Calculated properties

Task: estimate the r2SCAN result for the La2Mn2O3Se2(103) surface (space group I4/mmm, No. 139) (MnO-terminated, with Se beneath, from the bulk band edges).
Answer: ionization energy 3.9 eV

Q: What does HSE06 give for Ge on Si's site next to interstitial Na in diamond cubic Si (space group Fd-3m)?
A: The pair binding energy (p-type limit, EF = Ev, energy released on pairing) is 0.06 eV, the pair binding energy (EF = Ev + Eg/2, energy released on pairing) is 0.06 eV, the pair binding energy (n-type limit, EF = Ec, energy released on pairing) is 0.06 eV and the pair binding energy (neutral defects, energy released on pairing) is 0.06 eV.